First-principles data

TPSSh run on Rb3YI6 (R-3) finished: calculated band gap = 4.46 eV